* amorphous InGaZnO4 of low density (4.75 g/cm³), H atom (neighbours Ga at 1.63 Å (which has 3 O), Zn at 1.74 Å (3 O); nearest O at 2.71 and 2.77 Å) at an O vacancy holding one H (charge 0; as H on metal; the missing O was bonded to 2 Ga and 1 Zn; nearest metals Zn at 1.7 Å, Ga at 1.7 Å, Ga at 2.7 Å, Ga at 3.6 Å and In at 3.8 Å): LAK on r2SCAN geometries (remark: not checked against measurements; a learned potential made the glass; it may ionize in a larger cell; this form is never the stable one in HSE06) isotropic hyperfine coupling a_iso(¹H) 8.9 MHz, smallest-magnitude eigenvalue of the ¹H hyperfine matrix 8.0 MHz, principal hyperfine parameter A_ii of ¹H (second largest in magnitude) 8.3 MHz, principal value of A(¹H) with the largest magnitude 10.5 MHz